Calculated properties

1. MoSSe [P3m1], Fe substituting for Mo (next to 3 S and 3 Se), 1 in 12: TASK (remark: doubtful: the moment doesn't fit the electron count, so bands are partly filled on this k-mesh) calculated highest occupied to lowest unoccupied eigenvalue gap 0.000 eV